| Compound | Theory | Nearest-neighbour C_ads–Ru_surf distance [Å] | Nearest-neighbour O_ads–Ru_surf distance [Å] | Length of the longest C-C bond within the adsorbed species [Å] | Internal C-O bond length of the adsorbate [Å] |
|---|---|---|---|---|---|
| CH₃CH₂C(O)CHCCHC adsorbed on the Ru(0001) surface | rev-vdW-DF2 | 1.99 | 2.04 | 1.52 | 1.31 |